MS2 predicts that Pd2AlSn3 (space group Pn-3m) (remark: doubtful: it includes the strain energy of another functional's geometry) has a PdAl₂–PdSn₂ mixing energy (Fm3̄m endmembers as reference) of 19.70 meV/atom.